First-principles data

When Ga3 Gd1 O6 (space group Cm) (on the lattice of InGa3O6) is calculated with rSCAN, the mean electron mass is 0.31 m_e. We ran DFT-PBEsol on InScN2 (space group P3m1) (-1% uniaxial strain along [1-100]) and found that its mean electron mass is 0.20 m_e. When wurtzite zinc(II) oxide (space group P6₃mc) is calculated with PBE+D3(BJ), the mean electron mass is 0.14 m_e. Measurements on it find an electron mass of 0.28 m_e (wurtzite, isotropic). When perovskite barium tin oxide is calculated with DFT (LDA), the mean electron mass is 0.15 m_e. Experimentally, BaSnO3 (Pm-3m) has an electron mass of 0.4 m_e (film, 298 K, La-doped, epitaxial on (001) SrTiO3, from thermopower vs carrier density).